Formula	Space group	System	Theory	Remark	Result
Hf3Se5Te	-	two-dimensional (2D) nanosheet, ε_biax = -2.4% in plane	MACE-MPA-0 (machine-learned potential)	-	total energy per atom referenced to zero strain 11.01 meV atom⁻¹; mean in-plane 2D stress (positive = tensile) -1.796 N/m
Pb3HfNb2O9	Cmmm	+2.4% biaxial strain in the (001) plane	r2SCAN	doubtful	total energy per atom referenced to zero strain 16.90 meV atom⁻¹
ZnGeCSe	I2_12_12_1	+4.5% biaxial strain parallel to (100)	PBEsol	-	total energy per atom referenced to zero strain 25.89 meV atom⁻¹; mean in-plane stress σ∥ (positive = tensile) 5.491 GPa
ScPb2TaO6	Amm2	(010)-plane biaxial strain: +3.6%, cell clamped out of plane	PBEsol	-	total energy per atom referenced to zero strain 26.93 meV atom⁻¹; mean in-plane stress σ∥ (positive = tensile) 7.897 GPa